HSE gives LuCuO$_{2}$ (R$\bar{3}$m) a lattice thermal conductivity along the most conductive direction at 300 K from the Boltzmann transport equation with HSE06 of 33.19 W m-1 K-1.
r2SCAN+U predicts that LaCoTeO$_{6}$ (P$\bar{3}$1c) has a shear elastic modulus of 63 GPa and a tensile modulus of 167 GPa.
r2SCAN+rVV10 predicts that BaPo (Fm-3m) has a calculated band gap E$_{g}$ of 1.75 eV.
HSE predicts that Cs2KMoF6 (Fm-3m) (wavelength: 165) has a 165 nm refractive index calculated with the HSE06 hybrid functional of 1.71 and an optical birefringence at a wavelength of 165 nm based on the HSE06 electronic structure of 0.000.
r2SCAN+rVV10 gives MgCd$_{2}$Se$_{2}$S (Cmc2$_{1}$) a r2SCAN-BTE phonon thermal conductivity at 300 K, maximised over all directions of 4.45 W m-1 K-1.
HSE gives SnVO$_{4}$ (Cmmm) (remark: with a line 83% as strong at 210 cm⁻¹) a HSE06 frequency of the strongest IR mode of 331 cm-1.
evGW0 from r2SCAN predicts that wurtzite ZnS has a minimum direct band gap (evGW0) of 4.04 eV. In the lab, ZnS (P63mc) shows a band gap of 3.91 eV (2H, 2 K, gap at Gamma).
r²SCAN predicts that Pd$_{3}$Bi$_{2}$ (Ibam) has a net magnetization of 0.00 μ_B/atom.
r²SCAN predicts that Sc$_{2}$CoZn (Fm$\bar{3}$m) has a largest atom-resolved magnetic moment of 1.50 μ_B, a net magnetization of 0.09 T, an absolute spin polarisation at the Fermi level of 21 % and a magnetic energy difference ΔE = E$_{other}$ − E$_{FM}$ (lowest-energy other order) of 28 meV per magnetic atom.
G₀W₀@r2SCAN predicts that Hf$_{5}$Si$_{3}$N (P6$_{3}$/mcm) has a G0W0 electron lifetime at 2 eV of 9.0 fs, a λ$_{IMFP}$ of electrons at an energy of 2 eV (G0W0) of 3.6 nm, a λ$_{IMFP}$ of electrons at an energy of 5 eV (G0W0) of 0.6 nm, a G0W0 quasiparticle lifetime of holes 2 eV below the Fermi level of 7.4 fs and a hole IMFP at 2 eV (G0W0) of 1.4 nm.
derived from AMSET without the carriers' screening of phonons (r2SCAN's bands fitted to HSE06's, with spin-orbit coupling), and from the phonons' Boltzmann equation (r2SCAN+U) gives La2MgNiO6 (R-3) a ZT_max (p-type, T = 600 K, κ$_{ph}$ scaled from 300 K) of 0.154.
r²SCAN predicts that Cu2FeSiS4 (Pmn21) has an average volume per atom of 17.9 A^3/atom.